Computed values

Q: What does r2SCAN+rVV10 on rescaled rev-vdW-DF2 geometries give for subsurface interstitial S under the stepped Ru(10-15) surface (1.0 S atoms/nm², most stable site 2.15 to 4.3 Å deep) (remark: the same calculation in rev-vdW-DF2 missed its lab check on pure metals; a host atom moved far off its site; metastable, as a structure with a displaced host atom lies over 1 eV lower)?
A: The absorption energy (S referenced to gas-phase H2S − H2, negative = exothermic) is 3.71 eV and the energy difference ΔE with respect to S at the surface adsorption site is 6.71 eV.

Q: What does RPBE on rescaled rev-vdW-DF2 geometries give for interstitial N in the subsurface of Si/Ti-terminated Ti5Si3(0001) (2.1 × 10¹⁴ N atoms/cm², most stable position in the 2.15–4.3 Å depth range) (remark: the same calculation in rev-vdW-DF2 missed its lab check on pure metals)?
A: The E_abs = E(host + N) − E(host) − [E(NH3, gas) − 3/2 E(H2, gas)] is -2.54 eV and the energy difference ΔE with respect to N at the surface adsorption site is -1.27 eV.

Task: estimate the r2SCAN+rVV10 on rescaled rev-vdW-DF2 geometries result for Si-terminated tetragonal WSi2(112) with subsurface interstitial B (1.2 × 10¹⁴ B atoms/cm², most stable position in the 2.15–4.3 Å depth range) (remark: the same calculation in rev-vdW-DF2 missed its lab check on pure metals).
Answer: E_abs = E(host + B) − E(host) − [E(BH3, gas) − 3/2 E(H2, gas)] -0.11 eV

Task: estimate the BEEF-vdW on rescaled rev-vdW-DF2 geometries result for subsurface interstitial B under the Co/Si-terminated CoSi2(110) surface (1.2 B atoms/nm², most stable site up to 2.15 Å deep) (remark: the same calculation in rev-vdW-DF2 missed its lab check on pure metals; a host atom moved far off its site).
Answer: E_abs = E(host + B) − E(host) − [E(BH3, gas) − 3/2 E(H2, gas)] -0.01 eV and energy difference ΔE with respect to B at the surface adsorption site 0.07 eV